DFT results

## W3MoS2Se6 in P3m1, I substituting for S (next to 3 Mo), 1 in 6
PBE+D3(BJ) results
substitution energy: 1.67 eV

## wurtzite BP
DFT (PBE) results
lattice constant a: 3.200 Å
lattice constant c: 5.307 Å
density: 2.948 g/cm³
mean distance to the nearest neighbour: 1.965 Å
shortest distance between two atoms: 1.965 Å
experiment: BP (F-43m): density = 2.9 g/cm³

## HgZn5Te6 in Cm
DFT (r2SCAN) results
formation energy: -0.50 eV per atom

## WGeSi in I4mm, (100) facet, 6.6 Å slab
revPBE results
density of states within about 0.2 eV of the Fermi level: 0.764 states/eV per atom

## ZrTiNbN3 in Imm2
MACE-MPA-0 (machine-learned potential) results
bulk modulus: 267 GPa

## Cs2SiF6 in Fm-3m, neutral copper in an interstitial position, 36-atom host supercell
DFT (PBEsol) results
net spin moment of the cell: 0.998 μB
largest spin moment on one atom: 0.317 μB

## AlGe10Si in P1, middle dopant pair
r²SCAN+rVV10 results
remark: doubtful: it includes the strain energy of another functional's geometry
interaction energy of the pair (negative for attraction): 0.068 eV

## PtSTe in P3m1, (11-20) facet, 7.7 Å slab
DFT (r2SCAN) results
density of states within about 0.2 eV of the Fermi level: 0.616 states/eV per atom

## PtCoAl in I4mm, (100) surface, 5.5 Å film
DFT (PBEsol) results
mean distance to the nearest neighbour: 2.387 Å
distance between the film's outermost nuclei: 4.088 Å
shortest distance between two atoms: 2.149 Å

## delafossite PdCoO2 in R-3m, N substituting for O, 1 in 14
DFT (r2SCAN) results
remark: doubtful: it includes the strain energy of another functional's geometry
substitution energy: 2.74 eV

## B2 FeAl, (110) facet, 4.1 Å slab
EAM (force field) results
surface energy: 1.22 J/m²

## CoSbS in P213
DFT (r2SCAN) results
remark: doubtful: it includes the strain energy of another functional's geometry
formation energy: -0.36 eV per atom

## ScGa2Al3N6 in C2/m, neutral N vacancy (site 2 of 2), 36-atom cell
DFT (PBE) results
mean outward shift of the defect site's first shell of neighbours: -0.015 Å
largest shift of a host atom: 0.203 Å

## Ru3Cu4Al3 in Pm
PET-MAD-S 1.6 (machine-learned potential) results
formation energy: -0.20 eV per atom

## B1 AlN, neutral interstitial nitrogen, 32-atom host supercell
DFT (PBEsol) results
theoretical widest gap near the Fermi level: 3.442 eV
theoretical gap between filled and empty levels: 0.000 eV
experiment: undoped AlN (phase not stated): band gap = 6.2 eV (extrapolated to 0 K, Varshni fit)

## Ir3Pt in Pm-3m
PET-OMAD-S (machine-learned potential) results
formation energy: 0.07 eV per atom